Crystal & Space group & Case & Functional & Valence band maximum below the vacuum level [eV] & experiment \\
\hline
4H-gallium(II) selenide & - & nanosheet, 1 layer & PBE+D3(BJ) & 5.86 & GaSe (phase not stated): ionisation energy = 5.4 eV \\
GeSi2N4 & P21/m & (010) surface, 7.4 Å film & LAK & 6.07 & - \\
tetragonal PbSn$_{4}$Se$_{5}$ & I4/mmm, No. 139 & (1 1 0) surface plane, 9.0 Å film & r2SCAN+rVV10 & 4.11 & - \\
monoclinic ordered InTe$_{0.5}$Se$_{0.5}$ & Cm, No. 8 & nanosheet, 2 layers & rev-vdW-DF2 & 5.49 & - \\